Computed values

amorphous In-Ga-Zn-O (In:Ga:Zn = 1:4:1), O atom (bonded to 3 In; 3.96 Å from the defect) at an O vacancy (charge 0; the missing O was bonded to 3 Ga; nearest metals Ga at 1.4 Å, Ga at 1.7 Å, Ga at 2.0 Å, Ga at 3.3 Å and Ga at 3.7 Å) | r2SCAN (remark: not checked against measurements; a learned potential made the glass; includes a lasting rearrangement of the glass; with the core hole its sign may differ) | initial-state oxygen 1s core-electron binding energy minus its mean value in the film without defects: -0.66 eV | O 1s binding energy shift without final-state effects, relative to the same atom in the absence of the defect: 0.13 eV
amorphous Ga-Zn oxide (Ga:Zn = 1:1), O atom (bonded to 1 Ga and 2 Zn; 2.91 Å from the defect) at an O vacancy holding one H (charge +1; as H on metal; the missing O was bonded to 1 Ga and 3 Zn; nearest metals Ga at 1.9 Å, Zn at 2.1 Å, Zn at 2.7 Å, Ga at 2.8 Å and Zn at 3.1 Å) | r2SCAN (remark: not checked against measurements; a learned potential made the glass; without the cell's charged background, about 0.2 eV higher per unit of positive charge; with the core hole its sign may differ) | initial-state oxygen 1s core-electron binding energy minus its mean value in the film without defects: -0.55 eV | O 1s binding energy shift without final-state effects, relative to the same atom in the absence of the defect: 0.12 eV
amorphous In-Ga-Zn-O (In:Ga:Zn = 2:3:1), O atom (bonded to 1 In and 2 Ga; 3.90 Å from the defect) at interstitial H (charge -1; as a hydroxyl; nearest metals Zn at 2.3 Å, Ga at 2.5 Å, In at 2.7 Å, In at 3.0 Å and Ga at 3.1 Å) | r2SCAN (remark: not checked against measurements; a learned potential made the glass; it may ionize in a larger cell; metals trap two of the electrons, and in HSE06 such forms are almost never as stable as charge +1; includes a lasting rearrangement of the glass; without the cell's charged background, about 0.2 eV higher per unit of positive charge; with the core hole its sign may differ) | initial-state oxygen 1s core-electron binding energy minus its mean value in the film without defects: 0.14 eV | O 1s binding energy shift without final-state effects, relative to the same atom in the absence of the defect: 0.07 eV
amorphous Ga-Zn oxide (Ga:Zn = 1:2), O atom (bonded to 1 Ga and 3 Zn; 3.10 Å from the defect) at an O vacancy with one H 3.8 Å away (charge -1; as H on metal; the missing O was bonded to 2 Ga and 1 Zn; the metals nearest to the vacant site are Zn at 1.7 Å, Ga at 1.8 Å, Zn at 2.1 Å, Zn at 2.4 Å and Zn at 2.8 Å) | r2SCAN (remark: not checked against measurements; a learned potential made the glass; metals trap two of the electrons, and in HSE06 such forms are almost never as stable as charge +1; without the cell's charged background, about 0.2 eV higher per unit of positive charge; with the core hole its sign may differ) | initial-state oxygen 1s core-electron binding energy minus its mean value in the film without defects: -0.33 eV | O 1s binding energy shift without final-state effects, relative to the same atom in the absence of the defect: -0.19 eV
amorphous In-Zn-O with In:Zn = 1:3, O atom (bonded to 4 Zn; 2.80 Å from the defect) at interstitial H (charge +1; as a hydroxyl; nearest metals Zn at 2.3 Å, Zn at 2.5 Å, Zn at 2.5 Å, Zn at 2.5 Å and In at 2.6 Å) | r2SCAN (remark: not checked against measurements; a learned potential made the glass; without the cell's charged background, about 0.2 eV higher per unit of positive charge; with the core hole its sign may differ) | initial-state oxygen 1s core-electron binding energy minus its mean value in the film without defects: 0.38 eV | O 1s binding energy shift without final-state effects, relative to the same atom in the absence of the defect: 0.18 eV
amorphous In-Ga-O with In:Ga = 1:5, O atom (bonded to 3 Ga; 2.56 Å from the defect) at an O vacancy holding one H (charge -1; as H on metal; the missing O was bonded to 3 Ga; nearest metals Ga at 1.8 Å, Ga at 1.8 Å, Ga at 2.0 Å, Ga at 3.3 Å and Ga at 3.6 Å) | r2SCAN (remark: not checked against measurements; a learned potential made the glass; metals trap two of the electrons, and in HSE06 such forms are almost never as stable as charge +1; without the cell's charged background, about 0.2 eV higher per unit of positive charge; with the core hole its sign may differ) | initial-state oxygen 1s core-electron binding energy minus its mean value in the film without defects: 0.10 eV | O 1s binding energy shift without final-state effects, relative to the same atom in the absence of the defect: -0.11 eV
amorphous In-Ga-O with In:Ga = 1:2, O atom (of a hydroxyl; neighbours Ga at 1.93 Å (which has 5 O), In at 2.41 Å (7 O); H at 0.971 Å; 0.97 Å from the defect) at interstitial H (charge +1; as a hydroxyl; nearest metals Ga at 2.3 Å, In at 2.7 Å, Ga at 3.1 Å, In at 3.3 Å and Ga at 3.3 Å) | r2SCAN (remark: not checked against measurements; a learned potential made the glass; without the cell's charged background, about 0.2 eV higher per unit of positive charge; with the core hole its sign may differ) | initial-state oxygen 1s core-electron binding energy minus its mean value in the film without defects: 1.04 eV | O 1s binding energy shift without final-state effects, relative to the same atom in the absence of the defect: 1.29 eV
amorphous Ga-Zn oxide (Ga:Zn = 1:5), O atom (bonded to 4 Zn; 3.43 Å from the defect) at interstitial H (charge +1; as a hydroxyl; nearest metals Zn at 2.4 Å, Zn at 2.4 Å, Zn at 2.5 Å, Zn at 2.5 Å and Zn at 2.7 Å) | r2SCAN (remark: not checked against measurements; a learned potential made the glass; without the cell's charged background, about 0.2 eV higher per unit of positive charge; with the core hole its sign may differ) | initial-state oxygen 1s core-electron binding energy minus its mean value in the film without defects: -0.11 eV | O 1s binding energy shift without final-state effects, relative to the same atom in the absence of the defect: 0.13 eV
amorphous In-Zn oxide (In:Zn = 2:1), O atom (bonded to 2 In and 2 Zn; 2.94 Å from the defect) at an O vacancy (charge 0; the missing O was bonded to 3 In and 1 Zn; nearest metals In at 1.7 Å, In at 2.2 Å, Zn at 2.3 Å, In at 2.7 Å and Zn at 3.4 Å) | r2SCAN (remark: not checked against measurements; a learned potential made the glass; it may ionize in a larger cell; with the core hole its sign may differ) | initial-state oxygen 1s core-electron binding energy minus its mean value in the film without defects: 0.13 eV | O 1s binding energy shift without final-state effects, relative to the same atom in the absence of the defect: 0.26 eV
amorphous In-Zn-O with In:Zn = 5:1, O atom (bonded to 4 In; 2.95 Å from the defect) at an O vacancy holding one H (charge +1; as H on metal; the missing O was bonded to 3 In and 1 Zn; nearest metals In at 2.1 Å, In at 2.2 Å, In at 2.6 Å, Zn at 3.3 Å and In at 3.4 Å) | r2SCAN (remark: not checked against measurements; a learned potential made the glass; without the cell's charged background, about 0.2 eV higher per unit of positive charge; with the core hole its sign may differ) | initial-state oxygen 1s core-electron binding energy minus its mean value in the film without defects: 0.51 eV | O 1s binding energy shift without final-state effects, relative to the same atom in the absence of the defect: 0.04 eV
amorphous Ga2O3, O atom (neighbours Ga at 1.85 Å (which has 5 O), Ga at 1.89 Å (4 O), Ga at 1.90 Å (5 O); 2.39 Å from the defect) at an O vacancy (charge +2; the missing O was bonded to 4 Ga; nearest metals Ga at 2.0 Å, Ga at 2.1 Å, Ga at 2.5 Å, Ga at 2.7 Å and Ga at 3.1 Å) | r2SCAN (remark: not checked against measurements; a learned potential made the glass; without the cell's charged background, about 0.2 eV higher per unit of positive charge; with the core hole its sign may differ) | initial-state oxygen 1s core-electron binding energy minus its mean value in the film without defects: 0.34 eV | O 1s binding energy shift without final-state effects, relative to the same atom in the absence of the defect: 0.74 eV
amorphous In-Ga-Zn-O (In:Ga:Zn = 2:1:1), O atom (neighbours Ga at 1.86 Å (which has 4 O), Ga at 1.90 Å (3 O), Zn at 1.99 Å (4 O); 3.15 Å from the defect) at an O vacancy with one H 2.6 Å away (charge -1; as H on metal; the missing O was bonded to 1 In, 1 Ga and 2 Zn; the metals nearest to the vacant site are Ga at 1.6 Å, In at 1.7 Å, Zn at 2.2 Å, Zn at 2.3 Å and Zn at 3.6 Å) | r2SCAN (remark: not checked against measurements; a learned potential made the glass; metals trap two of the electrons, and in HSE06 such forms are almost never as stable as charge +1; without the cell's charged background, about 0.2 eV higher per unit of positive charge; with the core hole its sign may differ) | initial-state oxygen 1s core-electron binding energy minus its mean value in the film without defects: 0.16 eV | O 1s binding energy shift without final-state effects, relative to the same atom in the absence of the defect: -0.42 eV
amorphous In-Zn-O with In:Zn = 1:2, O atom (bonded to 2 In and 2 Zn; 3.89 Å from the defect) at an O vacancy holding one H (charge +1; as H on metal; the missing O was bonded to 1 In and 3 Zn; nearest metals Zn at 1.7 Å, In at 1.9 Å, Zn at 2.2 Å, Zn at 2.7 Å and In at 3.3 Å) | r2SCAN (remark: not checked against measurements; a learned potential made the glass; without the cell's charged background, about 0.2 eV higher per unit of positive charge; with the core hole its sign may differ) | initial-state oxygen 1s core-electron binding energy minus its mean value in the film without defects: 0.23 eV | O 1s binding energy shift without final-state effects, relative to the same atom in the absence of the defect: 0.12 eV
amorphous In-Zn-O with In:Zn = 1:1, O atom (bonded to 2 In and 2 Zn; 3.25 Å from the defect) at interstitial H (charge -1; as a hydroxyl; nearest metals Zn at 2.4 Å, Zn at 2.5 Å, Zn at 2.8 Å, Zn at 2.8 Å and Zn at 2.8 Å) | r2SCAN (remark: not checked against measurements; a learned potential made the glass; it may ionize in a larger cell; metals trap two of the electrons, and in HSE06 such forms are almost never as stable as charge +1; without the cell's charged background, about 0.2 eV higher per unit of positive charge; with the core hole its sign may differ) | initial-state oxygen 1s core-electron binding energy minus its mean value in the film without defects: 0.17 eV | O 1s binding energy shift without final-state effects, relative to the same atom in the absence of the defect: 0.12 eV
amorphous In-Ga-Zn-O (In:Ga:Zn = 3:1:1), O atom (bonded to 4 In; to 3 In without the defect; 3.97 Å from the defect) at interstitial H (charge +1; as a hydroxyl; nearest metals Zn at 2.3 Å, In at 2.6 Å, In at 2.6 Å, In at 2.6 Å and In at 3.0 Å) | r2SCAN (remark: not checked against measurements; a learned potential made the glass; the structure isn't a minimum in HSE06; includes a lasting rearrangement of the glass; without the cell's charged background, about 0.2 eV higher per unit of positive charge; with the core hole its sign may differ) | initial-state oxygen 1s core-electron binding energy minus its mean value in the film without defects: 0.27 eV | O 1s binding energy shift without final-state effects, relative to the same atom in the absence of the defect: 0.20 eV
amorphous In-Ga-Zn oxide (In:Ga:Zn = 1:3:6), O atom (neighbours Ga at 1.86 Å (which has 4 O), Ga at 1.88 Å (4 O), Zn at 1.90 Å (4 O)), defect-free, quenched sample 5 | r2SCAN (remark: not checked against measurements; a learned potential made the glass) | initial-state oxygen 1s core-electron binding energy minus its mean value in the film without defects: 0.47 eV
amorphous In-Ga-Zn-O (In:Ga:Zn = 1:3:2), O atom (bonded to 2 Ga and 2 Zn; to 1 Ga and 2 Zn without the defect; 2.39 Å from the defect) at an O vacancy holding two H (charge 0; as two H on metals; the missing O was bonded to 1 Ga and 3 Zn; nearest metals Zn at 1.7 Å, Zn at 2.0 Å, Ga at 2.3 Å, Zn at 2.9 Å and Ga at 3.2 Å) | r2SCAN (remark: not checked against measurements; a learned potential made the glass; with the core hole its sign may differ) | initial-state oxygen 1s core-electron binding energy minus its mean value in the film without defects: 0.22 eV | O 1s binding energy shift without final-state effects, relative to the same atom in the absence of the defect: 0.41 eV
amorphous In-Ga-Zn-O (In:Ga:Zn = 2:1:2), O atom (bonded to 1 In, 1 Ga and 2 Zn; 2.58 Å from the defect) at an O vacancy holding one H (charge -1; as H on metal; the missing O was bonded to 1 In, 1 Ga and 1 Zn; nearest metals Ga at 1.8 Å, Zn at 1.9 Å, Zn at 2.5 Å, In at 2.7 Å and Ga at 3.6 Å) | r2SCAN (remark: not checked against measurements; a learned potential made the glass; it may ionize in a larger cell; metals trap two of the electrons, and in HSE06 such forms are almost never as stable as charge +1; without the cell's charged background, about 0.2 eV higher per unit of positive charge; with the core hole its sign may differ) | initial-state oxygen 1s core-electron binding energy minus its mean value in the film without defects: -0.52 eV | O 1s binding energy shift without final-state effects, relative to the same atom in the absence of the defect: -0.31 eV
amorphous Ga-Zn-O with Ga:Zn = 5:1, O atom (bonded to 3 Ga and 1 Zn; to 2 Ga and 1 Zn without the defect; 2.65 Å from the defect) at an O vacancy (charge 0; the missing O was bonded to 3 Ga; nearest metals Ga at 1.3 Å, Ga at 1.4 Å, Ga at 3.0 Å, Ga at 3.2 Å and Ga at 3.5 Å) | r2SCAN (remark: not checked against measurements; a learned potential made the glass; includes a lasting rearrangement of the glass; with the core hole its sign may differ) | initial-state oxygen 1s core-electron binding energy minus its mean value in the film without defects: 0.49 eV | O 1s binding energy shift without final-state effects, relative to the same atom in the absence of the defect: 1.03 eV
amorphous Ga-Zn-O with Ga:Zn = 2:1, O atom (bonded to 3 Ga; 3.88 Å from the defect) at an O vacancy (charge +2; the missing O was bonded to 2 Ga and 1 Zn; nearest metals Zn at 1.8 Å, Ga at 2.1 Å, Ga at 2.6 Å, Zn at 3.0 Å and Ga at 3.3 Å) | r2SCAN (remark: not checked against measurements; a learned potential made the glass; without the cell's charged background, about 0.2 eV higher per unit of positive charge; with the core hole its sign may differ) | initial-state oxygen 1s core-electron binding energy minus its mean value in the film without defects: 0.52 eV | O 1s binding energy shift without final-state effects, relative to the same atom in the absence of the defect: 0.17 eV
amorphous In-Ga-Zn-O (In:Ga:Zn = 3:2:1), O atom (bonded to 3 In and 1 Ga; 3.65 Å from the defect) at an O vacancy (charge +2; the missing O was bonded to 4 In; nearest metals In at 2.3 Å, In at 2.4 Å, In at 2.6 Å, In at 2.7 Å and Ga at 3.3 Å) | r2SCAN (remark: not checked against measurements; a learned potential made the glass; the structure isn't a minimum in HSE06; without the cell's charged background, about 0.2 eV higher per unit of positive charge; with the core hole its sign may differ) | initial-state oxygen 1s core-electron binding energy minus its mean value in the film without defects: -0.52 eV | O 1s binding energy shift without final-state effects, relative to the same atom in the absence of the defect: 0.17 eV
amorphous In-Zn oxide (In:Zn = 1:5), O atom (bonded to 1 In and 3 Zn; 3.63 Å from the defect) at interstitial H (charge -1; as a hydroxyl; nearest metals Zn at 2.4 Å, Zn at 2.4 Å, Zn at 2.5 Å, Zn at 2.6 Å and Zn at 2.6 Å) | r2SCAN (remark: not checked against measurements; a learned potential made the glass; it may ionize in a larger cell; metals trap two of the electrons, and in HSE06 such forms are almost never as stable as charge +1; includes a lasting rearrangement of the glass; without the cell's charged background, about 0.2 eV higher per unit of positive charge; with the core hole its sign may differ) | initial-state oxygen 1s core-electron binding energy minus its mean value in the film without defects: -0.08 eV | O 1s binding energy shift without final-state effects, relative to the same atom in the absence of the defect: -0.39 eV
amorphous In-Ga-O with In:Ga = 3:1, O atom (bonded to 4 In; 3.73 Å from the defect) at interstitial H (charge -1; as a hydroxyl; nearest metals Ga at 2.3 Å, In at 2.7 Å, In at 2.8 Å, In at 2.9 Å and In at 3.1 Å) | r2SCAN (remark: not checked against measurements; a learned potential made the glass; metals trap two of the electrons, and in HSE06 such forms are almost never as stable as charge +1; includes a lasting rearrangement of the glass; without the cell's charged background, about 0.2 eV higher per unit of positive charge; with the core hole its sign may differ) | initial-state oxygen 1s core-electron binding energy minus its mean value in the film without defects: 0.08 eV | O 1s binding energy shift without final-state effects, relative to the same atom in the absence of the defect: -0.01 eV
amorphous In-Ga-Zn-O (In:Ga:Zn = 5:1:3), O atom (bonded to 4 In; to 3 In without the defect; 3.42 Å from the defect) at an O vacancy holding one H (charge -1; as H on metal; the missing O was bonded to 4 In; nearest metals In at 1.7 Å, In at 1.8 Å, In at 2.2 Å, In at 2.4 Å and Zn at 3.2 Å) | r2SCAN (remark: not checked against measurements; a learned potential made the glass; it may ionize in a larger cell; metals trap two of the electrons, and in HSE06 such forms are almost never as stable as charge +1; without the cell's charged background, about 0.2 eV higher per unit of positive charge; with the core hole its sign may differ) | initial-state oxygen 1s core-electron binding energy minus its mean value in the film without defects: -0.41 eV | O 1s binding energy shift without final-state effects, relative to the same atom in the absence of the defect: -0.04 eV
amorphous In-Ga-Zn-O (In:Ga:Zn = 10:1:1), O atom (bonded to 3 In and 1 Ga; 2.98 Å from the defect) at interstitial H (charge +1; as a hydroxyl; nearest metals Zn at 2.5 Å, In at 2.7 Å, In at 2.8 Å, In at 2.8 Å and In at 3.4 Å) | r2SCAN (remark: not checked against measurements; a learned potential made the glass; without the cell's charged background, about 0.2 eV higher per unit of positive charge; with the core hole its sign may differ) | initial-state oxygen 1s core-electron binding energy minus its mean value in the film without defects: 0.26 eV | O 1s binding energy shift without final-state effects, relative to the same atom in the absence of the defect: 0.14 eV
amorphous InGaZnO4, O atom (bonded to 1 In, 1 Ga and 1 Zn; 2.87 Å from the defect) at an O vacancy holding one H (charge -1; as H on metal; the missing O was bonded to 1 In, 1 Ga and 1 Zn; nearest metals Ga at 1.7 Å, Zn at 1.7 Å, In at 2.4 Å, Ga at 2.6 Å and In at 2.9 Å) | r2SCAN (remark: not checked against measurements; a learned potential made the glass; it may ionize in a larger cell; metals trap two of the electrons, and in HSE06 such forms are almost never as stable as charge +1; without the cell's charged background, about 0.2 eV higher per unit of positive charge; with the core hole its sign may differ) | initial-state oxygen 1s core-electron binding energy minus its mean value in the film without defects: -0.08 eV | O 1s binding energy shift without final-state effects, relative to the same atom in the absence of the defect: 0.06 eV
amorphous In-Ga-Zn-O (In:Ga:Zn = 2:1:3), O atom (bonded to 1 Ga and 2 Zn; 2.88 Å from the defect) at an O vacancy (charge 0; the missing O was bonded to 1 Ga and 3 Zn; nearest metals Ga at 1.6 Å, Zn at 1.7 Å, Zn at 1.9 Å, Zn at 2.4 Å and Zn at 3.4 Å) | r2SCAN (remark: not checked against measurements; a learned potential made the glass; with the core hole its sign may differ) | initial-state oxygen 1s core-electron binding energy minus its mean value in the film without defects: -0.26 eV | O 1s binding energy shift without final-state effects, relative to the same atom in the absence of the defect: -0.10 eV